Computed values

## (100)-oriented Si$_{0.5}$Ge$_{0.5}$ with a 2×1 surface whose dimer atoms each carry one Cl, etch step (*Si)SiCl3 → *SiCl + SiCl2(g) (SiCl2 leaving; once the site has reacted with 2 Cl2), at the Si (initially Cl 2.05/2.05/2.06 Å, Si 2.46 Å) where the 2.06 Å and 2.46 Å bonds break, 1.22 nm² cell area
r²SCAN+rVV10 results
remark: includes the strain of a crowded layer; its k-points omit Γ, so the gap may be too wide; one random arrangement of the alloy
highest occupied level of the slab (before the step, relative to vacuum): -6.35 eV
lowest unoccupied level of the slab (before the step, relative to vacuum): -4.72 eV

## Si(111) with a monolayer of H (one on each outermost Si atom), etch step H(g) → H (on the site's neighbour Si), with none of the surface's bonds parted (the first reaction of H• near the Ge-Si back bond of (*Si)GeH2(OH)), 1.15 nm² surface cell
r²SCAN+rVV10 results
remark: its k-points omit Γ, so the gap may be too wide
highest occupied level of the slab (before the step, relative to vacuum): -5.33 eV
lowest unoccupied level of the slab (before the step, relative to vacuum): -3.90 eV

## amorphous Si$_3$N$_4$ slab bearing 4.3 NH$_2$ and 4.3 NH per square nanometer of surface, etch step (*N)2SiF2 + HF(g) + H2O(g) → (*N)SiF3 + *NH + H2O(g) (HF breaking the Si-N back bond, with H2O as the proton's relay; once the site has reacted with 1 HF), cleavage of the 1.71 Å bond of the Si initially coordinated by F at 1.59 and 1.60 Å and N at 1.71 and 1.73 Å, cell area 1.16 nm²
r²SCAN+rVV10 results
remark: one patch of a glass that a learned potential made; one site of one small amorphous model; the surface is metastable, as it has a lower form
highest occupied level of the slab (before the step, relative to vacuum): -5.00 eV
lowest unoccupied level of the slab (before the step, relative to vacuum): -1.09 eV

## hydroxylated Al$_2$O$_3$(0001) of the α phase, with 15.3 bridging OH groups per nm², reaction O-H* + SiMe4 → O-SiMe3* + CH4 (first ligand exchange), 1.37 nm² supercell
r²SCAN+rVV10 results
highest occupied level of the slab (before the step, relative to vacuum): -5.57 eV
lowest unoccupied level of the slab (before the step, relative to vacuum): -0.60 eV
highest occupied level of the slab (after the step, with any gaseous product gone, relative to vacuum): -4.54 eV
lowest unoccupied level of the slab (after the step, with any gaseous product gone, relative to vacuum): -0.58 eV

## 4H-SiC(11-20) (rest of the surface covered with H), reaction CH3* + H* → CH2* + H2(g) (elimination from an adsorbed fragment; the group's H leaves with the other site's H) at two bonded surface atoms (Si-CH3 and C-H), 1.07 nm² supercell
r²SCAN+rVV10 results
remark: its k-points omit Γ, so the gap may be too wide
highest occupied level of the slab (before the step, relative to vacuum): -5.49 eV
lowest unoccupied level of the slab (before the step, relative to vacuum): -1.54 eV

## GaN(10-10) slab whose top Ga atoms each carry one NH$_2$ and whose top N atoms each carry one H, reaction N-GaMe2* + N → N-GaMe(CH2)* + NH (hydrogen abstraction by a radical; following N-H* + GaMe3 → N-GaMe2* + CH4; the grafted Ga is bonded to one N and one NH2 of the surface), 0.99 nm² supercell
r²SCAN+rVV10 results
highest occupied level of the slab (before the step, relative to vacuum): -5.17 eV
lowest unoccupied level of the slab (before the step, relative to vacuum): -2.61 eV
change in the cell's outward dipole (at the transition state, from the surface before the step): -0.22 e Å

## α-cristobalite SiO2(101) with 4.9 single silanols per nm², reaction O-SiH3* + H2Se → O-SiH2(SeH)* + H2 (co-reactant's ligand exchange; following O-H* + SiH3(NiPr2) → O-SiH3* + HNiPr2; the grafted Si is bonded to one O of the surface), 1.63 nm² cell
r²SCAN+rVV10 results
highest occupied level of the slab (after the step, with any gaseous product gone, relative to vacuum): -6.76 eV
lowest unoccupied level of the slab (after the step, with any gaseous product gone, relative to vacuum): -1.46 eV
change in the cell's outward dipole (after the step, with any gaseous product gone, from the surface before the step): 0.04 e Å

## Ge(110) with a monolayer of H (one on each outermost Ge atom), etch step (*Ge)(*GeH)2GeI + HI(g) → (*GeH)2GeI2 + *GeH (HI breaking the Ge-Ge back bond), 1.36 nm² surface cell
r²SCAN+rVV10 results
remark: its k-points omit Γ, so the gap may be too wide
highest occupied level of the slab (before the step, relative to vacuum): -5.19 eV
lowest unoccupied level of the slab (before the step, relative to vacuum): -3.13 eV

## AlN(11-20) (clean surface), neutral Be atom on Al's site, 1.07 nm² supercell
r²SCAN+rVV10 results
remark: includes a rearrangement of the surface; its k-points omit Γ, so the gap may be too wide
highest occupied level of the slab (with Be in the top atomic layer, relative to vacuum): -5.70 eV
lowest unoccupied level of the slab (with Be in the top atomic layer, relative to vacuum): -5.12 eV
highest occupied level of the slab (with Be in the second atomic layer, relative to vacuum): -5.85 eV
lowest unoccupied level of the slab (with Be in the second atomic layer, relative to vacuum): -5.12 eV

## clean GaAs(110) surface, etch step (*As)2(*AsCl)GaCl → the surface without it + GaCl(g) (GaCl leaving; once the site has reacted with 1 Cl2), 1.35 nm² surface cell
r²SCAN+rVV10 results
remark: its k-points omit Γ, so the gap may be too wide
highest occupied level of the slab (before the step, relative to vacuum): -5.94 eV
lowest unoccupied level of the slab (before the step, relative to vacuum): -4.24 eV
highest occupied level of the slab (after the step, with any gaseous product gone, relative to vacuum): -5.66 eV
lowest unoccupied level of the slab (after the step, with any gaseous product gone, relative to vacuum): -4.27 eV

## 4H-SiC(11-20) with hydrogen surface termination, neutral O atom on C's site, 1.07 nm² supercell
r²SCAN+rVV10 results
remark: its k-points omit Γ, so the gap may be too wide
highest occupied level of the slab (with O in the top atomic layer, without that site's H, relative to vacuum): -2.24 eV
lowest unoccupied level of the slab (with O in the top atomic layer, without that site's H, relative to vacuum): -1.99 eV

## noncrystalline Ta$_2$O$_5$ surface with 4.7 OH per 100 Å², etch step *Ta + *OH + HCl(g) + H2O(g) → *Ta-Cl + H2O(g) + H2O(g) (HCl turning OH into H2O, with H2O as the proton's relay), Ta site with six starting O neighbours at 1.90, 1.90, 1.90, 2.04, 2.09, 2.10 Å, cell area 1.27 nm²
r²SCAN+rVV10 results
remark: one patch of a glass that a learned potential made; the surface is metastable, as it has a lower form
highest occupied level of the slab (before the step, relative to vacuum): -6.64 eV
lowest unoccupied level of the slab (before the step, relative to vacuum): -2.91 eV
highest occupied level of the slab (after the step, with any gaseous product gone, relative to vacuum): -6.71 eV
lowest unoccupied level of the slab (after the step, with any gaseous product gone, relative to vacuum): -3.49 eV